Task: estimate the DLPNO-CCSD(T)/CBS//B3LYP-D4 plus ωB97M-V/SMD solvation with no outer waters result for the aqueous equilibrium [Hf(OH)4(H2O)2] + NH2OH ⇌ [Hf(NH2O)(OH)3(H2O)2] + H2O (ligand, in any protonation state: hydroxylamine) (remark: not checked against measurements, and ωB97M-V/SMD's mean absolute error on binding constants is 8.1 log units).
Answer: log K at 25 °C 3.1

Q: What does ωB97M-V/SMD//B3LYP-D4 with 12 explicit outer waters give for the aqueous conversion of [Ge(C2O4)(OH)2(H2O)2] and C2H2O4 into [Ge(C2O4)2(H2O)2] with elimination of 2 H2O (ligand, in any protonation state: oxalate) (remark: not checked against measurements, and ωB97M-V/SMD's mean absolute error on binding constants is 1.8 log units)?
A: The log K at 25 °C is 5.9 and the standard molar Gibbs energy of reaction at 25 °C is -33.4 kJ/mol.

Task: estimate the PBE0-D3(BJ)/SMD//B3LYP-D4 with 12 explicit outer waters result for the aqueous equilibrium [MoO3(OH)]⁻ + C6H5NO2 ⇌ [MoO3(C6H4NO2)(H2O)]⁻ (ligand, in any protonation state: picolinate) (remark: not checked against measurements, and ωB97M-V/SMD's mean absolute error on binding constants is 1.8 log units).
Answer: log K at 25 °C -1.2

Q: What does r2SCAN-D4/SMD//B3LYP-D4 with 12 explicit outer waters give for ligand exchange between [NbOF(OH)3(H2O)]⁻ and HF yielding [NbOF2(OH)2(H2O)]⁻ and H2O in aqueous solution (remark: not checked against measurements, and ωB97M-V/SMD's mean absolute error on binding constants is 1.8 log units)?
A: The log K at 25 °C is 7.7.

Q: What does ωB97M-V/SMD//B3LYP-D4 with 12 explicit outer waters give for the aqueous equilibrium [Si(C2H4NO2)(OH)3] + C2H5NO2 ⇌ [Si(C2H4NO2)2(OH)2] + H2O (ligand, in any protonation state: glycinate) (remark: not checked against measurements, and ωB97M-V/SMD's mean absolute error on binding constants is 1.8 log units)?
A: The log K at 25 °C is 1.2 and the standard molar Gibbs energy of reaction at 25 °C is -6.8 kJ/mol.

Q: What does ωB97M-V/SMD//B3LYP-D4 with 12 explicit outer waters give for the ligand exchange [HfCl3(OH)(H2O)2] + Cl⁻ + H⁺ ⇌ [HfCl4(H2O)2] + H2O in water (remark: not checked against measurements, and ωB97M-V/SMD's mean absolute error on binding constants is 1.8 log units)?
A: The log K at 25 °C is -2.0 and the standard molar Gibbs energy of reaction at 25 °C is 11.4 kJ/mol.

Q: What does PBE0-D3(BJ)/SMD//B3LYP-D4 with no outer waters and a literature proton hydration energy give for [TaO(OH)4(H2O)]⁻(aq) + Cl⁻(aq) + H⁺(aq) ⇌ [TaOCl(OH)3(H2O)]⁻(aq) + H2O (remark: not checked against measurements, and ωB97M-V/SMD's mean absolute error on binding constants is 8.1 log units)?
A: The log K at 25 °C is 12.1.

Task: estimate the r2SCAN-D4/SMD//B3LYP-D4 with no outer waters result for the aqueous complexation of [Zr(OH)2(H2O)6]²⁺ by C2H5NO2 yielding [Zr(C2H5NO2)(OH)2(H2O)4]²⁺ + 2 H2O (ligand, in any protonation state: glycinate) (remark: not checked against measurements, and ωB97M-V/SMD's mean absolute error on binding constants is 8.1 log units).
Answer: log K at 25 °C 6.6

Task: estimate the ωB97M-V/SMD//B3LYP-D4 with no outer waters result for the aqueous complexation of [Hf(OH)2(H2O)6]²⁺ by H4SiO4 yielding [Hf(H3SiO4)(OH)(H2O)5]²⁺ + 2 H2O (ligand, in any protonation state: silicate) (remark: not checked against measurements, and ωB97M-V/SMD's mean absolute error on binding constants is 8.1 log units).
Answer: log K at 25 °C 4.4 and standard molar Gibbs energy of reaction at 25 °C -25.4 kJ/mol

Q: What does ωB97M-V/SMD//B3LYP-D4 with no outer waters and a literature proton hydration energy give for the aqueous conversion of Ti(OH)4(H2O)2, H2NSO3⁻ and H⁺ into Ti(H2NSO3)(OH)3(H2O)2 plus H2O (ligand, in any protonation state: sulfamate) (remark: not checked against measurements, and ωB97M-V/SMD's mean absolute error on binding constants is 8.1 log units)?
A: The log K at 25 °C is 1.6 and the standard molar Gibbs energy of reaction at 25 °C is -9.2 kJ/mol.

Task: estimate the ωB97M-V/C-PCM//B3LYP-D4 with no outer waters result for the aqueous equilibrium [Zr(OH)4(H2O)2] + CH2O2 ⇌ [Zr(CHO2)(OH)3(H2O)2] + H2O (ligand, in any protonation state: formate) (remark: not checked against measurements, and ωB97M-V/SMD's mean absolute error on binding constants is 8.1 log units).
Answer: log K at 25 °C 5.7

Q: What does ωB97M-V/SMD//B3LYP-D4 with no outer waters and a literature proton hydration energy give for the aqueous equilibrium [TiO(H2O)5]²⁺ + HSO4⁻ + H⁺ ⇌ [Ti(SO4)(H2O)5]²⁺ + H2O (ligand, in any protonation state: sulfate) (remark: not checked against measurements, and ωB97M-V/SMD's mean absolute error on binding constants is 8.1 log units)?
A: The log K at 25 °C is -15.2 and the standard molar Gibbs energy of reaction at 25 °C is 86.8 kJ/mol.